With PBEsol on HSE06 geometries, we obtain for the vacancy-vacancy pair (Va_O–Va_O) in monoclinic hafnia (P2_1/c) (q = -3, S = 1/2, 4-fold and 4-fold coordinated O sites with mean Hf–O distances of 2.20 and 2.20 Å, approximate C_i symmetry) a sum of Hf atomic spin populations of 0.73 electrons and a sum of O atomic spin populations of 0.27 electrons.